Computed values

Cl6InNa2V in No. 1 was studied in r2SCAN+U+rVV10, where its electron effective mass m* equals 5.30 m0.